{"formula": "Sr3PbGe2Se8", "sg": "C2", "xc": "PET-OMAD-S (machine-learned potential)", "average volume per atom [Å^3/atom]": 28}
{"formula": "K4H3Cl", "sg": "Cmmm", "case": "point defect V(H) (q = 0) (site 1 of 2), pure-element reservoirs, 48-atom supercell", "xc": "HSE06 hybrid DFT", "remark": "doubtful: it includes the strain energy of another functional's geometry", "E_f [eV]": 1.1}
{"formula": "RbCuFCl2", "sg": "I4/mcm", "xc": "rMS-RPBEl", "average DOS within approximately ±0.4 eV of the Fermi level [states/eV per atom]": 0.213}
{"formula": "HfV2O7", "sg": "Pa-3", "xc": "optB88-vdW", "remark": "doubtful: it includes the strain energy of another functional's geometry", "E_form [eV per atom]": -2.9}
{"formula": "HgCoC4N4Se4", "sg": "P1", "case": "point defect P(N), 1 in every 8 substituted", "xc": "r2SCAN meta-GGA", "cell length a [Å]": 5.193, "lattice constant b [Å]": 7.950, "c-axis length [Å]": 8.664, "average distance from the dopant site to its nearest neighbor [Å]": 1.584, "volume change per atom [%]": 5.951}
{"formula": "KAg3ZrSe2S2", "sg": "Cmm2", "xc": "B3LYP", "remark": "doubtful: it relaxed to a cell whose proportions differ from the given one's by over 8%", "average volume per atom [Å^3/atom]": 31}
{"formula": "Zn3SSe2", "sg": "Cm", "case": "point defect S(Se) (q = 0) (site 3 of 4), supercell of 36 atoms", "xc": "HSE06 hybrid DFT", "mean outward displacement of first-shell atoms from the defect site [Å]": -0.084, "greatest distance moved by any host atom [Å]": 0.096}
{"formula": "SrMg6La5", "sg": "C2/m", "case": "point defect V(La) (q = 0) (site 2 of 3), pure-element reservoirs, 24-atom supercell", "xc": "PET-OMAD-S (machine-learned potential)", "E_f [eV]": 1.3}
{"formula": "Sr2CaWO6", "sg": "P2_1/c", "case": "point defect S(O) (site 1 of 3), 1 in every 24 substituted", "xc": "r2SCAN meta-GGA", "remark": "doubtful: the cell isn't fully relaxed", "substitution energy [eV]": 3.7}
{"formula": "In7AlSb8", "sg": "Amm2", "case": "neutral Al-on-In antisite (site 2 of 4), 32-atom cell", "xc": "B3LYP", "theoretical widest band gap in the vicinity of the Fermi level [eV]": 0.666, "theoretical E_LUMO − E_HOMO [eV]": 0.666}
{"formula": "Cs3SO4F", "sg": "P-43m", "xc": "DFT (PBEsol)", "theoretical widest band gap in the vicinity of the Fermi level [eV]": 4.602, "theoretical E_LUMO − E_HOMO [eV]": 4.602}
{"formula": "Mg6Pd2Zn", "sg": "P-3m1", "xc": "HSE06 hybrid DFT", "remark": "doubtful: it includes the strain energy of another functional's geometry", "E_form [eV per atom]": -0.4}
{"formula": "CdZn2SSe2", "sg": "I-4m2", "case": "(100) facet, d_slab = 4.0 Å", "xc": "HSE06 hybrid DFT", "mean distance to the closest neighbouring atom [Å]": 2.361, "vertical distance between the film's topmost and bottommost nuclei [Å]": 3.561, "minimum interatomic distance [Å]": 2.249}
{"formula": "ordered In0.2Ga0.4Al0.4P", "sg": "I-4m2", "xc": "r2SCAN meta-GGA", "cell length a [Å]": 3.921, "c-axis length [Å]": 27.85}
{"formula": "W2SSe3", "sg": "Imm2", "case": "neutral W interstitial, 24-atom cell, from the pure elements", "xc": "rVV10", "remark": "doubtful: the cells may differ in a second way, such as a distortion that only some of them made, so their differences needn't come from the stated change", "E_f [eV]": 4.7}
{"formula": "CsAlTe2", "sg": "C2", "case": "point defect I(Te) (4-fold site), 1 in every 16 substituted", "xc": "r2SCAN meta-GGA", "M_tot per cell [μB]": 1.003, "largest atomic spin magnetic moment [μB]": 0.185}
{"formula": "Ca2PtP", "sg": "Amm2", "case": "(010) facet, d_slab = 8.6 Å", "xc": "r2SCAN+SOC", "remark": "doubtful: it includes the strain energy of another functional's geometry", "surface formation energy [J m⁻²]": 0.9}
{"formula": "TaCoNiSi3", "sg": "R3m", "case": "As substituting for Si (next to 3 Co and 1 Ni), 1 in 12", "xc": "DFT (PBEsol)", "substitution energy [eV]": 0.8}
{"formula": "Ag2CuVTe4", "sg": "P-42m", "case": "point defect Cd(Cu), 1 in every 4 substituted", "xc": "PET-OMat-S (machine-learned potential)", "substitution energy [eV]": -0.1}
{"formula": "Ca2PtNi3", "sg": "R-3m", "case": "point defect Ba(Ca), 1 in every 8 substituted", "xc": "HSE06 hybrid DFT", "average DOS within approximately ±0.4 eV of the Fermi level [states/eV per atom]": 0.437}
{"formula": "Mg2AgInS4", "sg": "Cm", "case": "point defect V(S) (q = 0) (next to 1 Ag, 2 In and 1 Mg), pure-element reservoirs, 32-atom supercell", "xc": "r2SCAN meta-GGA", "E_f [eV]": 2.8}
{"formula": "double perovskite MgLa2GeO6", "case": "point defect Gd(La), 1 in every 6 substituted", "xc": "HSE06 hybrid DFT", "remark": "doubtful: it includes the strain energy of another functional's geometry", "substitution energy [eV]": 0.4}
{"formula": "TiRu2Si", "sg": "Fm-3m", "xc": "DFT (PBEsol)", "bulk elastic modulus [GPa]": 267}
{"formula": "Ba3TaNbCrO9", "sg": "P3m1", "xc": "HSE06 hybrid DFT", "magnetic moment [μ_B/atom]": 0.1}